r²SCAN+rVV10//rev-vdW-DF2 run on RuO/Ru(10-15) adsorption system (remark: the same calculation in rev-vdW-DF2 missed its lab check) finished: formation energy (against Ru(s), H2O(g) and H2(g)) = -0.39 eV
r²SCAN+rVV10//rev-vdW-DF2 run on CHNH/Mo(111) adsorption system (remark: the same calculation in rev-vdW-DF2 missed its lab check) finished: formation energy (against CH4(g), NH3(g) and H2(g)) = 0.60 eV
optB88-vdW//rev-vdW-DF2 run on atomic O adsorbed on Al/Ir-terminated IrAl(110) (remark: the same calculation in rev-vdW-DF2 missed its lab check) finished: formation energy (against H2O(g) and H2(g)) = -0.53 eV
rev-vdW-DF2 run on COH/NbSi2(10-12) (Si-terminated) (remark: this method missed its lab check) finished: formation energy (against CH4(g), H2O(g) and H2(g)) = 1.82 eV
HISS run on interstitial fluorine in amorphous InGaZnO4 quenched at 3 K/ps, site occupied as fluoride at defect charge -1, F shared by two Zn cations 1.97 and 2.06 Å away, electron chemical potential at the CBM, ½F2 reference state (remark: a learned potential made the glass; not checked against measurements; one site in one model) finished: formation energy (charge -1) = -3.70 eV
HISS run on interstitial H near the interface of nitrided SiO2 on the polar faces of 4H-SiC, 1.2 Å into the amorphous SiO2 from interface 2, the C face, (000-1), of 4H-SiC against nitrided SiO2, bonded to 1 N at charge +1, bonded to 1 C at charge -1, Fermi level at the VBM of 4H-SiC, against H2 molecules (remark: one site in one model; not checked against measurements) finished: formation energy (charge +1) = -1.94 eV
DFT-HSE06 run on interstitial O in a non-crystalline In-Ga-Zn mixed oxide (In:Ga:Zn = 2:3:1 by moles of metal), peroxide when q = 0, with d(O–In) = 2.10, 2.13 Å for one O, d(O–Ga) = 1.91 Å and d(O–In) = 2.33 Å for the other, εF at the CBM, O-rich limit (½O2 reference) (remark: a learned potential made the glass; not checked against measurements, and a related check on crystals missed; a single hole may be bound too weakly; one site in one model; a lower form of another sort isn't counted) finished: formation energy (charge -1) = 0.51 eV
optB88-vdW//rev-vdW-DF2 run on Ir(CH2CHCCH2)/Ir(111) adsorption system (remark: the same calculation in rev-vdW-DF2 missed its lab check) finished: formation energy (against Ir(s), CH4(g) and H2(g)) = 4.39 eV